r2SCAN+rVV10 predicts that the reaction Al(NMe2)2* + F* + HNMe2(g) → Al(NMe2)3* + HF(g) at a top Al atom (originally bonded to 3 F and 3 O) on surface-fluorinated α-Al2O3(0001), 10.2 F nm⁻² (reconstructed surface, 1.37 nm² cell) (remark: not checked against measurements; a state may be metastable; the starting site has a lower form; the surface has many rebuilt forms, and lower ones may exist) has a ΔE_uptake of the ligand of 1.38 eV. ωB97M-V//r2SCAN+rVV10 predicts that the reaction Hf(C2H5)2* + Cl* + C2H6(g) → Hf(C2H5)3* + HCl(g) at a top Hf atom (originally bonded to 4 O and 3 Cl) on chlorinated monoclinic HfO2(-111) surface at a Cl coverage of 9.2 nm⁻² (surface unit cell of 1.31 nm²) (remark: not checked against measurements; includes the strain of a crowded layer; may include a rearrangement of the surface) has a ΔE_uptake of the ligand of 2.57 eV. RPBE//r2SCAN+rVV10 gives the reaction Al(C2H5)2* + F* + C2H6(g) → Al(C2H5)3* + HF(g) at a top Al atom (originally bonded to 5 F) on alpha-AlF3 (01-12), 5-fold coordinated site (surface unit cell of 1.92 nm²) (remark: not checked against measurements; a state may be metastable) a ΔE_uptake of the ligand of 2.19 eV.